{"formula": "amorphous InGaZnO4 of low density (5.53 g/cm³)", "case": "O atom (bonded to 1 Ga and 2 Zn; 1.70 Å from the defect) at an O vacancy holding two H (charge +2; as one H on metal and a hydroxyl; the missing O was bonded to 2 In and 1 Zn; nearest metals In at 2.1 Å, In at 2.1 Å, Zn at 2.6 Å, Zn at 3.6 Å and Zn at 3.6 Å)", "xc": "HSE06 on r²SCAN geometries", "remark": "such values missed their lab check; a learned potential made the glass", "quadrupole coupling C_Q of ¹⁷O [MHz]": 3.55}